Calculated properties

When Al3 Co2 Cu1 W2 (space group Pmmm, No. 47) is calculated with PET-OMat-S (machine-learned potential) (remark: doubtful: it relaxed to a cell whose proportions differ from the given one's by over 8%; without LO-TO splitting), the highest Γ-point phonon frequency is 371 cm-1.
We ran PBE on Al1 Ga1 Sb2 (space group Cm, No. 8) and found that its calculated minimum direct band gap is 0.406 eV.
When Cr1 Mo1 O6 (space group Pmm2, No. 25) is calculated with SevenNet-l3i5 (machine-learned potential) (remark: doubtful: it relaxed to a cell whose proportions differ from the given one's by over 8%), the V/N is 15.8 Å³ per atom.
When ferric sulfide (Fe2S3) (space group R-3c, No. 167) (-1.5% uniaxial strain along [0001]) is calculated with PBEsol, the V/N is 13.0 Å³ per atom.
We ran PBE on Cd1 Hg1 S2 (space group P3m1, No. 156) and found that its calculated band gap is 0.18 eV.
When Sc4GaAl3N8 (space group Pm) (-1% uniaxial strain along [100]) is calculated with PBE, the calculated minimum direct band gap is 0.610 eV.
We ran HSE06 on Hf2 O6 Sn1 Sr1 (space group P4/mmm, No. 123) (at 12 GPa) and found that its calculated band gap is 4.13 eV.
When PbFeO2 (space group P4/mmm) is calculated with PBEsol, the N(EF) is 1.114 states/eV per atom, the mean Fermi velocity ⟨vF⟩ is 1.609 10⁵ m/s, the spin polarization ratio near the Fermi energy is -88.01 %, the polycrystalline shear modulus in the Voigt-Reuss-Hill approximation is 38.09 GPa, the modulus of elasticity (Hill average) is 103.5 GPa and the C11 is 163.7 GPa.
We ran SevenNet-0 (machine-learned potential) on C4 Cr1 Ti4 V1 (space group C2/m, No. 12) and found that its lowest zone-centre optic mode frequency (negative when imaginary) is -43.98 cm-1.
We ran PBE on A-type lanthana and found that its polycrystalline shear modulus in the Voigt-Reuss-Hill approximation is 36.79 GPa, its modulus of elasticity (Hill average) is 99.66 GPa, its C11 is 197.4 GPa, its C12 is 118.5 GPa and its C13 is 77.97 GPa.
When Ba2 O6 Sc1 Ta1 (space group P4/mmm, No. 123) is calculated with PBEsol (remark: doubtful), the hole eff. mass (directional harmonic avg.) is 1.629 m₀.
When Al8 S1 Se7 (space group P3m1, No. 156) is calculated with LDA, the V/N is 23.6 Å³ per atom.
When Co1 Mn1 O6 Sr2 (space group P4/mmm, No. 123) (-3% uniaxial strain along [110], other dimensions held) is calculated with PBEsol, the N(E) within ~0.2 eV of EF is 0.615 states/eV per atom, the spin polarization ratio near the Fermi energy is 4.94 %, the maximum local spin moment is 2.127 μB, the total energy per atom referenced to zero strain is 8.711 meV per atom and the σ_uniaxial (tensile > 0) is -8.864 GPa.
We ran PBEsol on Al5 Ni1 (space group C2/m, No. 12) (+1.5% biaxial strain in the (001) plane) (remark: doubtful) and found that its total energy per atom referenced to zero strain is 3.550 meV per atom.
We ran PBE+D3(BJ) on InBPSb (space group R3m) and found that its calculated minimum direct band gap is 0.649 eV.
When Cs2 Ge1 I6 Sn1 (space group P4/m, No. 83) (-3% uniaxial strain along [001], other dimensions held) is calculated with PBE (remark: doubtful), the total energy per atom referenced to zero strain is 5.143 meV per atom.
When Mo4 Ta1 Ti1 (space group P2/m, No. 10) (+0.75% biaxial strain in the (001) plane) is calculated with LDA, the N(E) within ~0.2 eV of EF is 0.713 states/eV per atom, the total energy per atom referenced to zero strain is 1.968 meV per atom and the average in-plane stress (tensile positive) is 2.668 GPa.
When Ge1 Mg4 O8 Si1 (space group F-43m, No. 216) is calculated with MACE-MPA-0+D3(BJ) (machine-learned potential), the bulk modulus K is 164 GPa.
When LiMg7 (space group P-6m2) (+0.5% biaxial strain in the (0001) plane) is calculated with PBEsol, the N(E) within ~0.2 eV of EF is 0.388 states/eV per atom, the total energy per atom referenced to zero strain is 0.240 meV per atom and the average in-plane stress (tensile positive) is 0.399 GPa.
We ran LDA on S2 Se4 Zr3 (space group P-3m1, No. 164) (remark: doubtful: the gap is so narrow that the bands may be inverted) and found that its hole eff. mass (directional harmonic avg.) is 0.246 m₀.
We ran MACE-MPA-0 (machine-learned potential) on Ga1 In1 La2 Ni8 (space group P-6m2, No. 187) (remark: without LO-TO splitting) and found that its highest Γ-point phonon frequency is 293 cm-1.
We ran PBE on In1 Nb1 S4 (space group Cmmm, No. 65) (at 2 GPa) and found that its largest In–ligand distance in the first coordination shell is 2.515 Å and its dilatation ΔV/V is -3.285 %.
When Au2 Ni1 Pd2 Pt3 (space group Fmm2, No. 42) is calculated with PBE, the V/N is 15.7 Å³ per atom.
We ran PBEsol on KSc2AgO4 (space group C2/m) (remark: doubtful) and found that its hole eff. mass (directional harmonic avg.) is 1.245 m₀.